Simulation summary

Calculations on the (110) surface of Sc2Au3Ag in P4mm (9.9 Å thick film) with r2SCAN meta-GGA yield a DOS within ~0.2 eV of E_F of 0.540 states/eV per atom.